Calculations on SiH2_ads → SiH_ads + H_ads on silicon-terminated tetragonal WSi2(112) with rev-vdW-DF2 (remark: not checked against measurements) yield a reaction energy relative to isolated adsorbed species, without coadsorbate interactions of -0.21 eV. Calculations on CH3C(C)CH* → CH3C(C)C* + H* on Ni(111) with optB88-vdW//rev-vdW-DF2 (remark: not checked against measurements) yield a reaction energy relative to isolated adsorbed species, without coadsorbate interactions of 0.15 eV. Calculations on the reaction Ru(Me-amd)2* → Ru(Me-amd)* + Me-amd* on Ru(10-15) (Me-amd: N,N'-dimethylacetamidinate) with optB88-vdW//rev-vdW-DF2 (remark: this method puts whole depositions too far uphill) yield a reaction energy relative to isolated adsorbed species, without coadsorbate interactions of -0.42 eV. Calculations on the etch step H(g) → H (on the site's own Si), with the surface's Ge-Si (the named bond) parted (the first reaction of H• near the Si-Ge back bond of (*Ge)2SiH2; once the site has reacted with 1 H2) on Si0.5Ge0.5(100)-(2×1), with one H on each dimer atom (at a site where one Si atom starts bonded to H at 1.49, H at 1.49, Ge at 2.38, Ge at 2.38 Å, 1.22 nm² cell) with HSE06-D3(BJ)//r²SCAN+rVV10 with a ωB97M-V cluster correction (remark: not checked against measurements; one random arrangement of the alloy) yield a reaction energy referenced to the separated reactants of -1.28 eV. Calculations on the reaction Al(iPr-amd)(CH3)* → Al(iPr-amd)* + CH3* on Al/Co-terminated CoAl(110) (iPr-amd: N,N'-diisopropylacetamidinate) with RPBE//rev-vdW-DF2 (remark: this method puts whole depositions too far uphill) yield a reaction energy relative to isolated adsorbed species, without coadsorbate interactions of -0.72 eV. With rev-vdW-DF2//r²SCAN+rVV10, we obtain for the reaction Hf(NMe2)4 → C8H23HfN4* + H* (by C-H scission; Hf(NMe2)4 = tetrakis(dimethylamido)hafnium) at a full inhibitor layer of acetic acid (bound by AcOH → C2H3O2* + ½ H2; 7.4 per nm²), less one molecule per cell, on clean tungsten (110) surface (1.48 nm² cell) (remark: not checked against measurements; a product has no bond to the surface, and might desorb) a reaction energy to the adsorbed products, relative to the separated reactants of 1.29 eV. Calculations on the elementary step CHC* → CH* + C* on Al3Ta(110) with Al termination with rev-vdW-DF2 (remark: not checked against measurements) yield a reaction energy relative to isolated adsorbed species, without coadsorbate interactions of 0.74 eV. With r²SCAN+rVV10//rev-vdW-DF2, we obtain for the reaction Hf(CH3NCH2)(N(CH3)2)* → Hf(N(CH3)2)* + CH3NCH2* on Si-terminated HfSi(210) (axes b < c < a) (remark: this method puts whole depositions too far uphill) a reaction energy relative to isolated adsorbed species, without coadsorbate interactions of 1.40 eV. With optB88-vdW//r²SCAN+rVV10, we obtain for the reaction O-H* + HfCp(NMe2)3 → O-Hf(C5H5)(NMe2)2* + HNMe2 (HfCp(NMe2)3 = (cyclopentadienyl)tris(dimethylamido)hafnium) on β-Si3N4(0001) with 6.0 × 10¹⁴ cm⁻² OH and 6.0 × 10¹⁴ cm⁻² NH (1.50 nm² cell) (remark: not checked against measurements; the gaseous product is hardly bound there; the slab has a lower form) a reaction energy to the adsorbed products, relative to the separated reactants of -1.60 eV. With RPBE//rev-vdW-DF2, we obtain for the Mo(111) surface reaction cyclo[C(CC)CCHCHCHCH](ad) → cyclo[CCCHCHCHCH](ad) + C2(ad) (remark: not checked against measurements) a reaction energy relative to isolated adsorbed species, without coadsorbate interactions of -0.38 eV. With r²SCAN+rVV10, we obtain for the reaction MoO2Cl2 → MoOCl2* + O* at a full inhibitor layer of butanal (bound by butanal → C4H7O* + H*; 3.8 per nm²) on clean (001) surface of C54-TiSi2 (1.57 nm² cell) (remark: not checked against measurements; other bonds change too; the inhibitors move aside, over an unknown barrier; the slab has a lower form) a reaction energy to the adsorbed products, relative to the separated reactants of -2.59 eV. Calculations on the reaction O-H* + SiH3Cl → O-SiH2Cl* + H2 on a-Al2O3 with an OH site density of 7.2 sites/nm² (1.11 nm² cell) with ωB97M-V//r²SCAN+rVV10 (remark: not checked against measurements; one patch of a glass that a learned potential made; other bonds change too; the slab has a lower form) yield a reaction energy to the adsorbed products, relative to the separated reactants of -1.30 eV, a net reaction energy with reactants and products at infinite separation of -1.18 eV and an energy required to desorb the gaseous product of 0.12 eV. Calculations on the reaction Ti(Cp)* → Ti(cyclo[CCHCHCHCH])* + H* on Si-terminated TiSi(210) (axes b < c < a) with r²SCAN+rVV10//rev-vdW-DF2 (remark: this method puts whole depositions too far uphill) yield a reaction energy relative to isolated adsorbed species, without coadsorbate interactions of 0.40 eV. Calculations on the reaction [CH3O]* + Hf(NMe2)4 → NMe2* + [CH3O]Hf(NMe2)3 (Hf(NMe2)4 = tetrakis(dimethylamido)hafnium) at a full inhibitor layer of trimethoxy(propyl)silane (bound by Si(nPr)(OMe)3 → SiC5H13O2* + CH3O*; 1.7 per nm²), less one molecule per cell, on bare TiN(100) (1.78 nm² cell) with r²SCAN+rVV10 (remark: not checked against measurements) yield a net reaction energy with reactants and products at infinite separation of -0.02 eV. Calculations on the reaction Cu(hfac)(cod)* → Cu(CF3C(O)CC(CF3)O)(cod)* + H* on Cu(111) (cod: 1,5-cyclooctadiene, hfac: hexafluoroacetylacetonate) with r²SCAN+rVV10//rev-vdW-DF2 (remark: this method puts whole depositions too far uphill) yield a reaction energy relative to isolated adsorbed species, without coadsorbate interactions of -0.02 eV. With RPBE//rev-vdW-DF2, we obtain for the reaction Me-amd* → CH3CNCH3* + CH3N* on Si-terminated MnP-type RhSi(011) (axes b < a < c) (Me-amd: N,N'-dimethylacetamidinate) (remark: not checked against measurements) a reaction energy relative to isolated adsorbed species, without coadsorbate interactions of 1.15 eV.